Calculations on the nickel disilicide (1 1 1) surface (space group Fm-3m) with RPBE (remark: on (111), O next to Si, H to Ni) yield a RPBE activation energy for H<sub>2</sub>O dissociation from the gas phase of 0.60 eV and a RPBE transition-state energy for H<sub>2</sub>O dissociation of 0.598 eV.

Calculations on silicon(II) sulfide (space group Pnma) with hybrid DFT (HSE06) yield a calculated smallest valence-to-conduction band separation at the same k-point of 1.39 eV.

With optB88-vdW, we obtain for Hf<sub>2</sub>Se<sub>3</sub>S<sub>3</sub> (space group Pm) a D<sub>calc</sub> of 6.28 g cm⁻³ and an energy relative to the most stable decomposition products of 74 meV atom⁻¹.

With DFT (r2SCAN), we obtain for Sr<sub>11</sub>Ag<sub>4</sub>In<sub>9</sub> (space group Cmmm) a B<sub>0</sub> of 33 GPa.